{"formula": "zinc-blende SnC", "sg": "F-43m", "xc": "HSE06 hybrid DFT", "calculated electronic band gap [eV]": 1.48}